First-principles data

Task: estimate the DFT-r2SCAN result for WC [P-6m2] (WC-type structure, in tension along [2-1-13], other stresses relaxed) (remark: past the first instability in r2SCAN).
Answer: shortest W-C distance (among the unstrained crystal's neighbours, at the highest stress) 2.15 Å and longest W-C distance (among the unstrained crystal's neighbours, at the highest stress) 2.53 Å